DFT results

| Compound | Symmetry | Case | Functional | Remark | Vacuum work function [eV] |
|---|---|---|---|---|---|
| RuIr₈ | - | thin (110)-oriented layer, about 12 Å thick ({100} on the underlying cubic axes), with Co for the outermost Ir | DFT (r2SCAN) | doubtful | 4.11 |
| TaIr₂ | - | thin (010)-oriented layer, about 12 Å thick, with Au for the outermost Ir | DFT (r2SCAN) | - | 4.77 |
| ordered Ta₀.₈Nb₀.₂Mo | P4/mmm, #123 | (110)-oriented surface, 9.0 Å film | hybrid DFT (HSE06) | - | 4.68 |
| BaAg₃In | - | thin (100)-oriented layer, about 8 Å thick, with Au for the outermost Ag | hybrid DFT (HSE06) | - | 3.54 |
| Hf₆CuZn₅ | Immm, #71 | (001)-oriented surface, 20.7 Å film | rev-vdW-DF2 | - | 4.49 |
| ordered Zr₀.₂₅Ti₀.₇₅Te₂ | - | I substitutional on Te (next to 3 Ti) in a sheet, 1 in 24 | DFT (PBEsol) | doubtful | 4.80 |
| Ti₃GaN | P4/mbm, #127 | (100)-oriented surface, 8.5 Å film | r²SCAN+SOC | - | 2.74 |
| ScZnIn₂ | - | thin (001)-oriented layer, about 7 Å thick ({0001} on the underlying hexagonal axes), with Ga for the outermost In | DFT (PBEsol) | - | 3.82 |
| CoNiCu4 | P3m1 | (11-20) surface, 7.5 Å film | BEEF-vdW | - | 4.60 |
| HfPd₄Zn₅ | P4/mmm, #123 | (101)-oriented surface, 9.1 Å film | DFT (r2SCAN) | - | 4.32 |
| Ir2Rh3 | P21/m | (010) surface, 3.8 Å film | TM | - | 5.38 |
| Ta₂WMo₆ | C2/m, #12 | (100)-oriented surface, 12.2 Å film | r²SCAN+SOC | - | 3.94 |